[harmonic transition-state theory on RPBE//rev-vdW-DF2] the reaction cyclo[C(CH2CH3)CH2CH2CH2CH2]* → cyclo[C(CH2CH3)CH2CH2CH2CH]* + H* on Ir(100): log10 of the rate constant of the forward reaction in s⁻¹ at 200 °C = 10.8, log10 of the rate constant of the forward reaction in s⁻¹ at 300 °C = 11.2, log10 of the rate constant of the forward reaction in s⁻¹ at 400 °C = 11.5, log10 of the site-normalized backward rate constant in s⁻¹ at unit coverages, 300 °C = 4.8